Computed values

formula	symmetry	theory	energy of mixing ΔE_mix (reference states: PdAl2 and PtAl2, both in space group Fm-3m) [meV per atom]
PdPt3Al8 intermetallic	Pm-3m, cubic	SCAN+rVV10	0.874